* calcium tungsten oxide (C2/c, No. 15), vanadium dopant on a tungsten site, substitution level 1/4: r2SCANh calculated maximum gap around the Fermi energy 3.953 eV, calculated E_LUMO − E_HOMO 0.000 eV, total magnetization of the cell 1 μ_B, largest on-site spin moment 0.246 μ_B
* Pt4Ni3PdAu4Ga4 (I4mm): r2SCAN+rVV10 (remark: doubtful: it includes the strain energy of another functional's geometry) E_form -0.31 eV per atom
* (100)-oriented InPtRh2 surface (I4/mmm, No. 139), 6.0 Å thick film: r²SCAN calculated bandgap 0.00 eV
* Ga3Pt4ScLa2 (P-4m2, No. 115), neutral v(Pt) center (site 2 of 3), 30-atom simulation cell: r²SCAN DOS within ~0.4 eV of EF 0.636 states/eV per atom
* (11-20)-oriented CoAuO2 surface (R-3m, No. 166), 4.3 Å thick film: GGA-PBEsol (remark: doubtful) γ_surf 1.45 J/m2
* (10-10)-oriented RuTi4 surface (R-3m, No. 166), 8.9 Å thick film: HSE DOS within ~0.2 eV of EF 0.560 states/eV per atom
* AgPd4 (Immm, No. 71): GGA-PBEsol calculated bandgap 0.00 eV
* AlNaP2S6 (Fdd2, No. 43), neutral Li(i) center, 40-atom supercell, elemental reference states: r²SCAN defect formation energy -0.27 eV